At the r²SCAN level, MgSiB (space group R3m) shows an interband ε2 (3 eV) of 12 and an interband ε2 (5 eV) of 15.
At the r²SCAN level, Hf2Ga3 (space group Fdd2) shows an interband ε2 (0.5 eV) of 52, an interband ε2 (0.75 eV) of 35, an interband ε2 (1 eV) of 25, an interband ε2 (1.25 eV) of 24, an interband ε2 (1.5 eV) of 25 and an interband ε2 (2 eV) of 23.